Calculated properties

crystal & space group & theory & theoretical E$_{gap}$ [eV] \\
\hline
C$_{14}$H$_6$F$_8$Si & C2/c & HSE06 & 3.73 \\
NpCs$_2$F$_6$ & P$\bar{3}$m1 & r²SCAN+U & 2.89 \\
Fe$_2$La$_2$LiPo$_2$O$_{12}$ & P3 & HSE06 & 1.00 \\
V2Te3 & C2/m & HSE06 & 0.00 \\
C$_{20}$H$_{28}$N$_2$O$_{10}$ & P$\bar{1}$ & HSE06 & 4.46 \\
Rb3Bi2ScS6 & C2/m & HSE06 & 2.56 \\
Zn$_2$PtBa & Cmcm & r2SCAN & 0.00 \\
Bi$_2$MgEuBa & Cmc2$_1$ & HSE06 & 0.29 \\